Simulation summary

formula & space group & case & theory & remark & result \\
\hline
Ta$_2$Pt$_9$Ni & No. 123 & - & DFT (LDA) & - & net magnetic moment μ 0.0 μB per atom \\
ordered Hf$_{0.25}$Zr$_{0.25}$Ti$_{1.5}$Mn & No. 139 & 10 GPa & DFT (PBEsol) & - & average volume per atom 14 A^3/atom \\
Ag$_3$LaGa$_2$O$_6$ & No. 12 & -1% [100] uniaxial strain & hybrid DFT (HSE06) & doubtful & hole conductivity effective mass (directional harmonic mean) 1.404 m_e \\
RbNaZnS$_2$ & No. 15 & - & DFT (r2SCAN) & - & hole conductivity effective mass (directional harmonic mean) 0.996 m_e \\
In3B3As4Sb2 & P3m1 & - & DFT (r2SCAN) & - & optical reflectivity at a wavelength of 589 nm 35.24 %; index of refraction at 589 nm 3.683; extinction coefficient k at 589 nm 0.904; index of refraction at 193 nm 1.186; extinction coefficient k at 193 nm 2.623 \\
TaTi3P2 & I4mm & - & DFT (PBEsol) & - & K$_0$ 186 GPa \\
NbCo$_2$Sb & No. 225 & - & DFT (LDA) & - & electronic density of states near the Fermi level (within about 0.2 eV) 1.313 states/eV per atom; mean Fermi speed 2.111 10⁵ m/s; maximum site-projected spin moment 0.000 μB \\
alpha-UH2O4 & - & - & r2SCAN+D3(BJ) & without LO-TO splitting & highest Γ-point phonon frequency 3492 cm^-1 \\
Ge7C & P-43m & - & DFT (LDA) & - & polycrystalline Poisson's ratio ν (Hill average) 0.222; empirical-model Hv 9.153 GPa; polycrystalline longitudinal elastic wave velocity v$_l$ 5.442 km/s; v$_t$ (polycrystal) 3.253 km/s; Debye temperature Θ$_D$ from the average sound velocity 402.6 K \\
InYTe$_2$ & No. 66 & - & DFT (PBEsol) & - & E$_f$ -0.8 eV atom⁻¹ \\
TiMoReSe$_6$ & No. 8 & - & PET-OMat-S (machine-learned potential) & doubtful: it includes the strain energy of another functional's geometry & E$_f$ -0.7 eV atom⁻¹ \\
Ca$_2$Cu$_3$Zn & No. 166 & - & hybrid DFT (HSE06) & - & theoretical electronic band gap 0.0 eV \\
CeCoSi & No. 129 & +0.75% [001] uniaxial strain & CHGNet 0.3.0 (machine-learned potential) & - & E$_{strain}$ 0.134 meV atom⁻¹; uniaxial tensile stress (negative in compression) 0.336 GPa \\
Zn$_3$Al$_3$Si$_2$TaO$_{14}$ & No. 150 & - & AK13 & - & average electron effective mass 1.13 m_e \\
Na4SrTe2F2 & P4/mmm & - & r2SCAN+D4 & - & average electron effective mass 0.45 m_e \\
SnTi$_2$S$_2$Se$_4$ & No. 156 & - & r2SCAN+rVV10 & - & E$_f$ -1.1 eV atom⁻¹ \\
PtCoNi$_{14}$ & No. 38 & - & DFT (r2SCAN) & - & average volume per atom 11 A^3/atom \\
C$_{14}$H$_{24}$Pb$_2$ & No. 12 & - & r2SCAN+rVV10 & - & theoretical electronic band gap 4.5 eV \\
MgPdRuGe$_2$ & No. 119 & - & DFT (PBEsol) & - & electronic density of states near the Fermi level (within about 0.2 eV) 0.449 states/eV per atom \\
Sr2Se3 & P-1 & - & HISS & - & theoretical electronic band gap 2.3 eV \\
ordered NaTaSe$_{1.5}$S$_{0.5}$ & No. 156 & - & PET-OMat-S (machine-learned potential) & without LO-TO splitting & highest Γ-point phonon frequency 348 cm^-1 \\
Ge$_5$SnS$_5$Se & No. 156 & (10-10) plane strained biaxially by -1.5% & DFT (PBEsol) & doubtful: the cells may differ in a second way, such as a distortion that only some of them made, so their differences needn't come from the stated change & E$_{strain}$ 0.476 meV atom⁻¹; average of the two in-plane principal stresses (tension taken as positive) -0.687 GPa \\
Hf$_2$PtNiSi$_2$ & No. 160 & - & DFT (PBEsol) & - & hole conductivity effective mass (directional harmonic mean) 0.712 m_e \\
Bi2AlSe4 & R-3m & - & rVV10 & - & electronic density of states near the Fermi level (within about 0.2 eV) 0.412 states/eV per atom \\